## reaction Ni(CH3C(CH2)CH3)Cl* → NiCl* + CH3C(CH2)CH3* on Al-terminated NiAl(100)
r2SCAN+rVV10//rev-vdW-DF2 results
remark: this method puts whole depositions too far uphill; a bond is so stretched that an adsorbate may be little more than its pieces
ΔE of reaction with adsorbates at infinite separation: -0.11 eV

## third intermediate in the aqueous cleavage of the Ge-O bond of Ge(OH)-OGeOH (a cluster model of GeO) by HF with H3O⁺, 3 further explicit waters, etchant at 1 mol/L, its parts already together, associative path; at this point: adduct
ωB97M-V/SMD//B3LYP-D4 results
WBI of the Ge–O bond to the leaving group: 0.54
q_IAO(central Ge): 0.98 e
IAO charge on the leaving O: -0.76 e
Wiberg index of the Ge–F bond just formed: 0.59

## 2H-aluminum nitride, Co incorporated on the Al sublattice, charge -1, spin 3/2, about C3v symmetry, nucleus: N with 3 Al at 1.84 to 1.86 Å and 1 Co at 2.02 Å, 2.02 Å from the atom with the most spin, mean of 3 alike
HSE results
nitrogen-14 hyperfine interaction tensor eigenvalue closest to zero: 2.49 MHz
nitrogen-14 hyperfine interaction tensor eigenvalue with the middle absolute value: 2.73 MHz
A(¹⁴N) principal value (largest in magnitude): 4.83 MHz
core-polarization correction to the ¹⁴N Fermi-contact hyperfine coupling: -0.80 MHz

## formation of Mo(NH3)P(PF3)2* and PF3* from Mo(NH3)P(PF3)3* on the Mo/N-terminated (001) facet of β-phase Mo2N
RPBE//rev-vdW-DF2 results
transition-state energy relative to the adsorbed reactant: 0.83 eV

## In-Ga-O in the amorphous phase (In:Ga at. ratio 1:2), Ga atom (neighbours O at 1.81, 1.84, 1.86 and 1.90 Å; nearest metal Ga at 2.70 Å; 3.43 Å from the defect) at an O vacancy (charge +2; the missing O was bonded to 1 In and 2 Ga; nearest metals Ga at 2.1 Å, In at 2.1 Å, Ga at 2.2 Å, Ga at 2.6 Å and Ga at 3.4 Å)
r²SCAN results
remark: such values missed their lab check; a learned potential made the glass
⁷¹Ga quadrupole coupling constant (C_Q): 29.2 MHz
asymmetry parameter of the nuclear quadrupole interaction: 0.29

## aqueous cleavage of the Si-N bond of Si(OPO(OH)2)(OH)2-NHSiH3 (a cluster model of nitride in phosphoric acid) by OH⁻ with N(CH3)4⁺, 3 further explicit waters, etchant at 1 mol/L, its parts already together, associative path
PBE0-D3(BJ)/SMD//B3LYP-D4 results
remark: this method missed its lab check; ωB97M-V's Si-N barriers are far below those from measured etch rates
largest free energy barrier at 25 °C measured from the reactants or any preceding minimum: 65.1 kJ mol⁻¹
log10(k_Eyring/s⁻¹) per bond at 25 °C with 1 mol/L pre-associated etchant: 1.4

## diamond (carbon), Be-vacancy complex, charge -1, spin 1/2, about Cs symmetry, nucleus: C with 4 C at 1.54 to 1.55 Å, 2.45 Å from the atom with the most spin
PBEsol on HSE06 geometries results
¹³C isotropic hyperfine parameter a_iso: 23.3 MHz
axial component b of the carbon-13 hyperfine tensor (A∥ = a + 2b): 3.57 MHz
local spin population from Voronoi analysis: 0.028 electrons

## amorphous In-Ga-Zn oxide (In:Ga:Zn = 1:3:6), O atom (bonded to 1 Ga and 3 Zn at 1.85 to 2.08 Å), defect-free, quenched sample 5
HSE06 on r2SCAN geometries results
remark: such values missed their lab check; a learned potential made the glass
¹⁷O quadrupole coupling constant (C_Q): -3.60 MHz

## a-InGaZnO (In:Ga:Zn = 1:2:1), O atom (bonded to 2 In, 1 Ga and 1 Zn; 2.99 Å from the defect) at an O vacancy with two H 2.2 and 4.7 Å away (charge +2; as one H on metal and a hydroxyl; the missing O was bonded to 2 In, 1 Ga and 1 Zn; the metals nearest to the vacant site are Zn at 2.0 Å, Ga at 2.1 Å, In at 2.5 Å, In at 2.9 Å and Ga at 3.2 Å)
r²SCAN results
remark: such values missed their lab check; a learned potential made the glass
¹⁷O quadrupole coupling constant (C_Q): 2.15 MHz
asymmetry parameter of the nuclear quadrupole interaction: 0.47

## InGaZnO4 [P2/m], Sn on Ga's site next to a vacancy of In, with its cations ordered, on the In site with 6 O neighbours at a mean 2.19 Å, net spin 2 μB at charge 0 and 1 μB at charge -1
HSE results
remark: one charge is never the lowest (negative U); the same atoms are lower as another defect; such values missed their lab check
structural relaxation energy of the q = 0 state from the atomic positions of the q = -1 state: 0.97 eV
Huang–Rhys factor in charge state 0, starting from the geometry of charge state -1: 30
effective harmonic phonon energy of the q = 0 potential energy curve in the 0/-1 configuration coordinate diagram: 27 meV
structural relaxation energy of the q = -1 state from the atomic positions of the q = 0 state: 1.18 eV
Huang–Rhys factor in charge state -1, starting from the geometry of charge state 0: 33
effective harmonic phonon energy of the q = -1 potential energy curve in the 0/-1 configuration coordinate diagram: 32 meV

## gas-phase conversion of MoH2Cl3 to MoH3Cl2 via protonolysis by H2 with release of HCl
PBE0-D3(BJ)//ωB97X-D3(BJ) results
remark: the same calculation in ωB97M-V missed its lab check on transition metals' reaction enthalpies
ΔrH(298 K): 89.8 kJ mol⁻¹

## H-covered AlN(0001), neutral B atom on Al's site, H on three top atoms in four, 1.00 nm² cell
RPBE//r2SCAN+rVV10 results
remark: r2SCAN+rVV10 missed its lab check
covered-site surface segregation energy relative to the fifth atomic layer (negative if favorable): -1.01 eV
segregation energy from the fifth atomic layer to a threefold site in the top atomic layer (negative if favorable): -1.36 eV
third-atomic-layer segregation energy referenced to the fifth atomic layer (negative if exothermic): -0.20 eV

## clean monoclinic HfO2(-111) slab, C atom (in C4H13N2Si; bonded to 3 H and N; one of 4 alike) of the adsorbed product of the step SiH(NMe2)3 → SiH(NMe2)2* + NMe2*, coverage 0.76 per nm²
PBEsol ΔSCF on r2SCAN+rVV10 geometries results
remark: its lab check passed, but had no case like this; the product may have lower forms
C 1s core ionization energy (relative to the vacuum level of the surface with no adsorbate, calibrated using one experimental peak): 291.43 eV

## reaction Ir(C2H4)2(Cp)* → Ir(C2H4)(Cp)* + C2H4* on Ir(211) precovered with 5.5 H per nm², 1.82 nm² cell
optB88-vdW//rev-vdW-DF2 results
remark: the same calculation in rev-vdW-DF2 missed its lab check on clean surfaces' barriers; an adsorbate's ring lies on the surface, and has nearly left its metal
transition-state energy relative to the adsorbed reactant: 0.38 eV

## a-InGaZnO (In:Ga:Zn = 3:2:1), O atom (bonded to 2 In and 1 Ga; 2.94 Å from the defect) at an O vacancy with one H 3.5 Å away (charge -1; as H on metal; the missing O was bonded to 1 Ga and 3 Zn; the metals nearest to the vacant site are Zn at 1.5 Å, Ga at 1.7 Å, Zn at 2.0 Å, In at 3.3 Å and Ga at 3.5 Å)
LAK on r2SCAN geometries results
remark: such values missed their lab check; a learned potential made the glass; metals trap two of the electrons, and in HSE06 such forms are almost never as stable as charge +1
¹⁷O quadrupole coupling constant (C_Q): 5.24 MHz

## 4H-SiC(11-20) slab with H atoms on the remaining surface sites, band of the bend of SiH bonded to three C (mixed with the motion of the slab's own bonds; skeletal bend at C bonded to four Si; the 3rd highest in wavenumber of 3 such; one mode per cell) at the reacting site after the step SiH4(g) → SiH3* + H* (at two bonded surface atoms (bare Si and bare C)), 1.1 nm² cell
r2SCAN+rVV10 results
remark: not checked against measurements; the product may have lower forms; less sure, as it couples to atoms that were held
per-cell infrared absorption intensity for light polarized normal to the surface: 1.1 km/mol

## free-standing (010) slab of polar orthorhombic (Pca21) Hf0.5Zr0.5O2 with 6 cation layers, polar axis c, Hf and Zr in alternate planes, 2×1 cell, bare, doped with 2 La for Hf and 1 O vacancy per 53 Å² cell, dopants in the outermost cation layer
r2SCAN+rVV10 results
remark: this method missed its lab check; includes a lasting rearrangement of the host; the doped film is only metastable with the dopants in the middle
ΔE_seg referenced to the film's central layers (negative if exothermic): -0.751 eV per La

## amorphous SiO2 with a surface OH concentration of 4.1 × 10¹⁴ cm⁻², etch step (*O)2Si(OH)2 + HF(g) + NH3(g) → (*O)2SiF(OH) + H2O(g) + NH3(g) (HF replacing OH, with NH3 as the proton's relay), at a site where one Si atom starts bonded to O at 1.60, O at 1.63, O at 1.64, O at 1.64 Å, 1.45 nm² cell
RPBE//r2SCAN+rVV10 results
remark: r2SCAN+rVV10 missed its lab check on barriers; one patch of a glass that a learned potential made; one site of one small amorphous model; the surface is metastable, as it has a lower form
barrier height measured from the adsorbed state: 1.19 eV
ETS relative to the separated reactants: -0.01 eV
Ea,rev (from the adsorbed products): 0.17 eV
effective barrier including desorption, defined as the largest rise from any state to a later state: 1.19 eV

## a-InGaZnO (In:Ga:Zn = 3:1:1), O atom (bonded to 3 In and 1 Ga; 2.78 Å from the defect) at an O vacancy with one H 4.0 Å away (charge -1; as H on metal; the missing O was bonded to 2 In and 2 Zn; the metals nearest to the vacant site are Ga at 1.6 Å, In at 1.6 Å, Zn at 2.1 Å, Ga at 3.2 Å and Zn at 3.4 Å)
LAK on r2SCAN geometries results
remark: such values missed their lab check; a learned potential made the glass; it may ionize in a larger cell; metals trap two of the electrons, and in HSE06 such forms are almost never as stable as charge +1; the sign means little, as η is near 1
¹⁷O quadrupole coupling constant (C_Q): -1.16 MHz

## near-interface Ga dangling bond backed by three As, HfO2 on GaAs(110), 1.0 Å into the GaAs from interface 2, the lower (110) face of GaAs against HfO2, total charge 0, reaction: Ga• + HF → Ga-F + H
LC-ωPBE results
remark: one path at one site in one model; not checked against measurements
reaction energy for infinitely separated reactants and products: 0.28 eV

## beta-gallium oxide, Be incorporated on the Ga sublattice, on the Ga site with 4 O neighbours at a mean 1.84 Å, net spin 1 μB at charge 0 and 0 μB at charge -1
r²SCAN results
configuration-coordinate difference ΔQ between the q = 0 and q = -1 equilibrium geometries: 2.12 amu^½ Å
ΔR_max between charge states 0 and -1: 0.23 Å

## amorphous In-Zn oxide (In:Zn = 1:1), O atom (bonded to 2 In and 2 Zn; 3.41 Å from the defect) at interstitial H (charge -1; as a hydroxyl; nearest metals In at 2.5 Å, In at 2.5 Å, In at 2.7 Å, Zn at 2.8 Å and In at 2.9 Å)
r²SCAN results
remark: not checked against measurements; a learned potential made the glass; it may ionize in a larger cell; metals trap two of the electrons, and in HSE06 such forms are almost never as stable as charge +1; without the cell's charged background, about 0.2 eV higher per unit of positive charge; with the core hole its sign may differ
initial-state O 1s core-level binding energy shift relative to the O average in the defect-free film: 0.04 eV
initial-state oxygen 1s core-electron binding energy minus that of the same atom without the defect: 0.19 eV

## Cl on N's site beside a vacancy of N in free-standing monolayer h-BN
HSE results
remark: such values missed their lab check
(2+/+) charge transition level above the VBM: -1.44 eV
Fermi-level position of the +2/+1 charge-state transition, with the vacuum level as zero: -8.01 eV
(+/0) charge transition level above the VBM: 1.30 eV
Fermi-level position of the +1/0 charge-state transition, with the vacuum level as zero: -5.26 eV
(0/−) charge transition level above the VBM: 3.61 eV
Fermi-level position of the 0/-1 charge-state transition, with the vacuum level as zero: -2.96 eV

## ZrSiO4 (amorphous), reaction Si-O + H2 → Si-H + H-O of one molecule with one Si-O bond, at one 1.61 Å bond picked for a low transition state, with the attacked Si bonded to 4 O, and the leaving O to 1 Si and 1 Zr at an angle of 126° to the bond
rev-vdW-DF2 on r2SCAN+rVV10 geometries results
remark: the same calculation in r2SCAN+rVV10 missed its lab check on reaction energies; a learned potential made the glass; the search is unsure in glasses with a metal; the attacked bond doesn't fully break
ΔEr with respect to the isolated gas molecule and the empty glass host (exothermic if < 0): 0.87 eV